Simulation summary

MnS2 [P63mc] | DFT-HSE06 | calculated band gap of the monolayer: 0.96 eV
Zn2(TeO3)Br2 [Pccn] | DFT-HSE06 | calculated band gap of the monolayer: 4.71 eV
ordered MgI1.5Cl0.5 [#12] | r2SCAN+rVV10 | calculated band gap of the monolayer: 4.43 eV | calculated smallest direct gap of the isolated layer: 4.44 eV | calculated single-layer band gap including spin-orbit interaction: 4.25 eV
RhSe [#63] | r2SCAN+rVV10 | calculated band gap of the monolayer: 0.00 eV